Simulation summary

RbAmO2F2 in R-3m, +2.25% biaxial strain in the (11-20) plane, other dimensions held by PBEsol -> max. atomic spin moment m_s 3.407 Bohr magnetons, strain energy 5.477 meV/atom, mean in-plane stress (negative in compression) 2.154 GPa
CoCrRhSe4 in Cm, spins up-up-down by MS-B86bl -> max. atomic spin moment m_s 2.934 Bohr magnetons